Simulation summary

r2SCAN gives InIrSe3 (C2/m) a main component V_zz of the EFG tensor at Ir of -5.52 ×10²¹ V/m² and an asymmetry parameter of the electric field gradient at Ir of 0.61.